First-principles data

| formula | symmetry | system | functional | remark | result |
|---|---|---|---|---|---|
| ZnCu2Ni2Y | Cmmm | - | DFT (r2SCAN) | - | resistivity ρ at 300 K 11.6 uOhm cm |
| InAu2Y2 | P4/mbm | - | DFT (r2SCAN) | - | K0 89 GPa |
| CoFe5B2 | Pmmm | - | DFT (r2SCAN) | - | net spin moment 1.82 μ_B/atom |
| AgRbH3 | I4/mmm | - | r²SCAN+rVV10 | - | net spin moment 0.00 μ_B/atom |
| Be2LiCsI3Cl3 | P1 | - | G0W0@r²SCAN | - | minimum direct G0W0 band gap (r2SCAN starting point) 6.89 eV; difference between the direct and fundamental band gaps (G0W0 from r2SCAN) 0.00 eV |
| NiNa2O2 | Pnnm | temperature: 300 | Boltzmann equation in PET-MAD, on a structure that the potential relaxed and DFT didn't | - | wave-like tunneling fraction of κL at 300 K from the Boltzmann transport equation with a machine learning potential 6.60 %; fraction of the scattering of heat-carrying phonons arising from four-phonon (4ph) processes at 300 K in a Boltzmann transport calculation with a machine learning interatomic potential (MLIP) 18.5 %; κ-weighted median phonon MFP (MLIP, BTE, 300 K) 5.7 nm; κ_lat (a axis, 300 K, MLIP-BTE) 2.44 W m-1 K-1; lattice thermal conductivity along the b axis at 300 K from the Boltzmann transport equation with a machine-learning potential 2.87 W m-1 K-1; c-axis κ_lat at 300 K from Boltzmann transport with a machine-learned force field 12.27 W m-1 K-1 |
| In4Hg2O2SeS4Cl2 | P1 | - | r²SCAN+rVV10 | - | shear elastic modulus 12 GPa; Young's modulus E 33 GPa |
| Ga2In7CdON9 | P1 | - | DFT (r2SCAN) | - | net spin moment 0.00 μ_B/atom |
| Bi4Sn4MgY4Li3 | P-4m2 | - | r²SCAN+rVV10, from the optical spectrum | - | free-carrier plasma energy 3.76 eV |
| Bi2CuMn2 | P-6m2 | - | DFT (r2SCAN) | - | calculated band gap Eg 0.00 eV |
| BaSO3 (12-32) | R3m | - | DFT (r2SCAN) | - | specific surface energy 0.36 J/m² |
| MoF3 | P6322 | temperature: 300 | hybrid DFT (HSE06) | without scattering by spins | κL along the highest-κL direction (BTE, HSE06, 300 K) 15.35 W m-1 K-1; average lattice thermal conductivity without isotope scattering at 300 K from the Boltzmann transport equation using HSE06 10.45 W m-1 K-1; aa component of the lattice thermal conductivity tensor at 300 K (phonon Boltzmann equation, DFT-HSE06) 7.74 W m-1 K-1; HSE06 phonon thermal conductivity in the b direction at 300 K from Boltzmann transport theory 7.74 W m-1 K-1; κL,c (300 K, BTE, HSE06) 15.35 W m-1 K-1 |